Simulation summary

PET-OMAD-S (machine-learned potential) run on ordered AlP0.625Sb0.375 [Pm], cell parameters taken from Ga8P5Sb3 (remark: without LO-TO splitting) finished: highest optical phonon frequency at Γ = 435 cm^-1
HSE06 run on SrAu2AgGe [Imm2] finished: calculated band-gap energy = 0.00 eV
HSE06 run on Fr2TlInI6 [Fm-3m] finished: calculated smallest valence-to-conduction band gap at the same k-point = 2.331 eV, harmonic average of the effective mass of holes over crystal directions = 0.490 m0
PET-OMAD-S (machine-learned potential) run on Rb2TaSCl5 [I4mm] finished: K_0 = 13 GPa
MACE-MPA-0 (machine-learned potential) run on TlCu3O2 [P-3m1] finished: K_0 = 24 GPa
MS2 run on Y3PTe2 [P-3m1] finished: volume per atom = 26.6 Å³/atom
r²SCAN run on Cr2Ni5Pt [I4/mmm] (remark: doubtful) finished: spin polarization near E_F = 71.85 %, ΔH_mix relative to CrPt3 (Pm-3m) and CrNi3 (Pm-3m) = -15.34 meV/atom
PBEsol run on Rb3WO3F3 [R3], +3% shear deformation between [1-100] and [11-20] finished: strain-induced change in total energy = 0.672 meV/atom, stress in shear = 0.381 GPa